Task: estimate the r2SCAN+rVV10 result for an antiparallel bilayer of SnSe2 with its upper layer shifted 5/12 of the cell's long diagonal from AbC CbA stacking (at -2% biaxial strain, sites lettered from the bottom, anions in capitals, AbC AcB is at 1/3) (remark: not checked against measurements).
Answer: energy measured from that of the AbC AcB stacking sequence 9.66 meV per unit cell, d_int (distance between the layers' facing atomic planes) 3.225 Å and potential step ΔV (upper minus lower vacuum) 9.1 mV

Task: estimate the rev-vdW-DF2 result for a 180°-twisted heterobilayer of SnSe₂ atop HfSe₂ with the stacking sequence AbC BaC (stacking written from the bottom layer up, anion sites capitalized, lattice mismatch fully accommodated by strain) (remark: not checked against measurements; sensitive to the choice of valence shells).
Answer: energy measured from that of the AbC AcB stacking sequence 11.26 meV per unit cell and d_int (distance between the layers' facing atomic planes) 3.118 Å

Q: What does rev-vdW-DF2 give for antiparallel (AP) bilayer PtSe₂ at 50% of the sliding displacement from AbC/AcB to AbC/BaC (strain: +2% biaxial, stacking order: bottom → top, anions: uppercase) (remark: not checked against measurements; sensitive to the choice of valence shells)?
A: The energy measured from that of the AbC AcB stacking sequence is 33.30 meV per unit cell and the d_int (distance between the layers' facing atomic planes) is 2.884 Å.

Task: estimate the optB86b-vdW result for an antiparallel bilayer of HfSe2 in AbC CbA stacking (at +4% biaxial strain, sites lettered from the bottom, anions in capitals) (remark: not checked against measurements; sensitive to the choice of valence shells).
Answer: energy measured from that of the AbC AcB stacking sequence 70.73 meV per unit cell and d_int (distance between the layers' facing atomic planes) 3.661 Å

Task: estimate the HSE06-D3(BJ) on r2SCAN+rVV10 geometries result for antiparallel (AP) bilayer PtS₂ at 50% of the sliding displacement from AbC/AcB to AbC/BaC (anion positions in capital letters, lowest atomic plane first) (remark: not checked against measurements; sensitive to the layer spacing, which this method didn't relax).
Answer: energy measured from that of the AbC AcB stacking sequence 36.15 meV per unit cell